Computed values

HSE06 ΔSCF on r2SCAN geometries gives the Sb_Si-P_Ge complex in zinc blende GeSi (an ordered alloy, charge 0, atom: P with 3 Si at 2.26 to 2.27 Å, part of the defect) (remark: such values missed their lab check, which had only other elements; one k-point can split like atoms by about 0.3 eV) a ΔEB(P 2p) relative to P_Ge (q = +1) of -1.75 eV.

r2SCAN ΔSCF predicts that P on N's site in wurtzite AlN (P63mc) (charge +4, atom: P with 2 N at 1.76 to 1.88 Å and 4 Al at 2.16 to 2.57 Å, part of the defect) (remark: such values missed their lab check, which had only other elements; metastable, as the same atoms form a lower defect; an unsure alignment) has a ΔEB(P 2p) relative to P_Al (q = +2) of -1.94 eV and a P 2p BE shift due to initial-state effects, relative to the P-on-Al defect at q = +2 of -1.48 eV.